First-principles data

Task: estimate the DFT (r2SCAN) result for Ba2Sc2O5 (space group #123).
Answer: E_form -3.4 eV/atom